Simulation summary

With r²SCAN+SOC, we obtain for Zr substituting for Ti in Ti2Ni2Ag (P4/mbm) (1 in 12) a density of states within about 0.4 eV of the Fermi level of 0.750 states/eV per atom. Calculations on AlGe27C4 (Cm) with r²SCAN+D3(BJ) yield a density of states within about 0.4 eV of the Fermi level of 0.111 states/eV per atom. With DFT (LDA), we obtain for Ir2Rh3 (#2) a density of states within about 0.4 eV of the Fermi level of 1.171 states/eV per atom. With DFT-r2SCAN, we obtain for Ni_Ti in r-TiAl2 (1 in every 8 substituted) a density of states within about 0.4 eV of the Fermi level of 0.440 states/eV per atom.